Calculated properties

formula  case  theory  remark  change in specific resistance relative to the clean grain boundary [fΩ m²]  Sharvin-corrected specific resistance [fΩ m²]  mean electron reflection probability [%]  Landauer–Büttiker conductance per unit area [×10¹⁵ S/m²]
B at the Σ9 (114)[1-10] symmetric tilt boundary in face-centred cubic Ir  interstitial, 0.8 solute atoms per nm²  LAK + Landauer transport  the same calculation in r2SCAN missed its lab check on pure metals' clean boundaries; a lower structure may exist; may not be converged  -0.020  0.550  52.5  0.9556
Ni at the Σ9 (114)[1-10] symmetric tilt boundary in body-centred cubic W  substituting for W, 4.69 solute atoms per nm²  r2SCAN + Landauer transport  this method missed its lab check on pure metals' clean boundaries; the functionals differ widely on the added resistance; may not be converged  0.44  1.77  60.6  0.3430